Simulation summary

1. RbAuAl2Te4 (space group I4_1/acd): DFT (r2SCAN) bulk elastic modulus 23 GPa
2. KZnN (space group P6_3/mmc): DFT (r2SCAN) bulk elastic modulus 68 GPa
3. WTe3O12 (space group R-3): DFT (r2SCAN) bulk elastic modulus 99 GPa
4. Pb2MoO4 (space group P2_1/c): r²SCAN+U bulk elastic modulus 57 GPa
5. Hf2Nb9Tc (space group P4/mmm): DFT (r2SCAN) bulk elastic modulus 166 GPa
6. CaRuIr (space group Imma): DFT (r2SCAN) bulk elastic modulus 152 GPa
7. MgMn(CO3)2 (space group R-3): r²SCAN+U bulk elastic modulus 115 GPa
8. HfTaSi (space group Ima2): DFT (r2SCAN) bulk elastic modulus 184 GPa
9. InAl4P5 (space group I-4): r²SCAN+rVV10 bulk elastic modulus 87 GPa
10. Hf5BN4 (space group I4/m): DFT (r2SCAN) bulk elastic modulus 255 GPa
11. Li3Pt4Al (space group Im-3m): DFT (r2SCAN) bulk elastic modulus 147 GPa
12. InGa3Sb4 (space group P-43m): r²SCAN+rVV10 bulk elastic modulus 53 GPa